Computed values

Q: What does HSE06 on r2SCAN geometries give for a Ga atom (bonded to 4 O; 3.99 Å from the defect) (the lower in coupling of 2 such) at an O vacancy (charge 0; the missing O was bonded to 1 In, 1 Ga and 2 Zn; nearest metals Ga at 1.8 Å, In at 2.3 Å, Zn at 2.5 Å, Zn at 2.5 Å and Zn at 3.2 Å) in InGaZnO₄ with an amorphous structure (remark: such values missed their lab check; a learned potential made the glass)?
A: The nuclear quadrupole coupling constant C_Q of ⁷¹Ga is 8.3 MHz.